Within rev-vdW-DF2, the band of the symmetric C-H stretch of CH2 bonded to two C (mixed with the symmetric C-H stretch of CH2 bonded to C and Si; one mode per cell) at the reacting site after the step Si-H* + Si(nPr)(OMe)3 → Si-Si(nPr)(OMe)2* + MeOH on dimerized Si(100) slab (2×1 reconstruction, one terminal H per dimer atom) (cell covering 1.2 square nanometres) (remark: not checked against measurements; the product may have lower forms) is found to have an IIR per cell (E ⊥ surface) of 11 km/mol.